Calculated properties

WC predicts that KTaO3 [Pm-3m] (+2% biaxial strain in the (110) plane) (remark: doubtful) has a direction-averaged hole mass mh (harmonic mean) of 1.490 mₑ.

GGA-PBEsol predicts that FrKMnF5 [Pmmm] (+3.6% shear strain between [001] and [100]) (remark: doubtful) has a direction-averaged hole mass mh (harmonic mean) of 2.080 mₑ.

SOGGA11 predicts that HfZrSnS6 [No. 148] has a direction-averaged hole mass mh (harmonic mean) of 1.185 mₑ.

r2SCAN+D3(BJ) predicts that C6H6N2O2S [No. 2] (remark: doubtful) has a direction-averaged hole mass mh (harmonic mean) of 5.884 mₑ.

GGA-PBEsol predicts that PbSrPBr [No. 160] has a direction-averaged hole mass mh (harmonic mean) of 0.703 mₑ.

DFT-LDA gives GeBi2Te4 [R-3m] (+1% biaxial strain in the (10-10) plane) a direction-averaged hole mass mh (harmonic mean) of 0.230 mₑ.

DFT-LDA predicts that CaPb2O5 [P-1] (remark: doubtful) has a direction-averaged hole mass mh (harmonic mean) of 3.080 mₑ.

optB88-vdW predicts that MgCd2Te3 [No. 5] (+4.5% shear deformation between [100] and [010]) has a direction-averaged hole mass mh (harmonic mean) of 0.393 mₑ.

GGA-PBEsol gives CaIn2CdCl6 [No. 146] a direction-averaged hole mass mh (harmonic mean) of 2.516 mₑ.

r2SCAN+D3(BJ)-ATM predicts that C24H16S2 [No. 14] (under 1.5 GPa) has a direction-averaged hole mass mh (harmonic mean) of 2.407 mₑ.

GGA-PBEsol gives MgPb3TeS2Se [No. 1] a direction-averaged hole mass mh (harmonic mean) of 0.230 mₑ.

GGA-PBEsol gives Na2ScBiSe2S2 [No. 10] a direction-averaged hole mass mh (harmonic mean) of 0.398 mₑ.